Calculated properties

[GGA-PBE] Li1 O2 Ti1 in I4₁/amd, (100) facet, 6.1 Å thick film: mean distance to the nearest neighbour = 1.984 Å, distance between the film's outermost nuclei = 4.267 Å, shortest distance between two atoms = 1.914 Å
[GGA-PBEsol] As1 Co2 P1 in Pmn2₁, (010) facet, 10.4 Å thick film: mean distance to the nearest neighbour = 2.238 Å, distance between the film's outermost nuclei = 9.750 Å, shortest distance between two atoms = 2.177 Å
[LAK] F2 Sn1 in Fm3̄m, (111) facet, 6.7 Å thick film: ionization energy = 5.65 eV
[MACE-MPA-0 (machine-learned potential)] Cr3 Ge2 in P6̄m2, point defect Ga_Ge (3-fold site), 1 out of 12: substitution energy = 0.01 eV
[GGA-PBE] Re1 S4 V1, ultrathin sheet: ionization energy = 5.63 eV
[PET-OMAD-S (machine-learned potential)] TiTaAl6 in Cmmm, neutral Ti-on-Ta antisite, 32-atom cell, from the pure elements: defect formation energy = -0.36 eV
[LDA (VWN)] Bi1 Sb1 Se3 in R3m, ultrathin sheet, 1 layer thick (remark: doubtful: it includes the strain energy of another functional's geometry): cleavage energy = 0.29 J/m2
[GGA-PBEsol] Cd4 O3 S1 in Pm3̄m: volume = 14.6 Å³/atom
[PBE+D3(BJ)] Hf1 S2 Se2 Sn1 in Pm (remark: doubtful): shear modulus (Hill average) = 19.16 GPa, Young's modulus (Hill average) = 48.22 GPa, Poisson's ratio (Hill average) = 0.259
[MS2] Co, thin film exposing the (111) face, approximately 8 Å thick, with Rh on the outermost Co sites: density of states within about 0.2 eV of the Fermi level = 0.897 states/eV per atom, spin polarisation near the Fermi level = -48.87 %, largest spin moment on one atom = 2.005 μB
[HSE06@PBE] C1 Li2 Sr2 Te1 in Pmn2₁, (100) facet, 8.2 Å thick film: computed band gap = 0.65 eV
[DFT-LDA] Ba1 Cu1 O3 Sr1 in Imm2, (010) facet, 8.1 Å thick film (remark: doubtful: it includes the strain energy of another functional's geometry): surface energy = 1.13 J/m2